First-principles data

When the Re_Bi defect in Bi2Ge3O9 (space group P63/m, No. 176) (1 in 4) is calculated with DFT-PBEsol (remark: doubtful), the calculated widest gap near the Fermi level is 1.609 eV. When the Ge_Bi defect in CaMg2AsBi (space group P3m1, No. 156) (1 in 9) is calculated with DFT-r2SCAN, the lattice constant a is 4.515 Å, the lattice constant c is 7.441 Å, the mean distance from the doped site to its 7 nearest neighbours is 2.863 Å and the change in volume per atom is -1.210 %.